compound & case & functional & remark & ¹⁷O quadrupolar coupling constant C_Q [MHz] \\
\hline
amorphous InGaZnO$_{4}$ generated with a cooling rate of 270 K/ps & O atom (bonded to 1 In, 1 Ga and 1 Zn; 3.04 Å from the defect) at an O vacancy (charge 0; the missing O was bonded to 1 In, 1 Ga and 2 Zn; nearest metals Ga at 1.5 Å, Zn at 1.8 Å, In at 2.3 Å, Zn at 2.6 Å and Ga at 3.4 Å) & LAK on r2SCAN geometries & such values missed their lab check; a learned potential made the glass; the structure isn't a minimum in HSE06; includes a lasting rearrangement of the glass & 4.17 \\